DFT (LDA) run on CdCuAg4 (C2/m) finished: density of states within about 0.2 eV of the Fermi level = 0.276 states/eV per atom
HSE12 run on CrCu2Pd intermetallic (#123) finished: density of states within about 0.2 eV of the Fermi level = 0.243 states/eV per atom, spin polarisation near the Fermi level = 31.06 %, largest spin moment on one atom = 4.017 μB
MN15-L run on hafnium ruthenium nitride Hf2RuN (#71) finished: density of states within about 0.2 eV of the Fermi level = 0.715 states/eV per atom, mean Fermi velocity = 3.169 10⁵ m/s
DFT-r2SCAN run on yttrium rhodium nickel boride YRh2NiB (#123), -2% strain applied along the [100] axis finished: density of states within about 0.2 eV of the Fermi level = 0.066 states/eV per atom, energy relative to the unstrained cell = 5.292 meV/atom, uniaxial stress, positive in tension = -6.167 GPa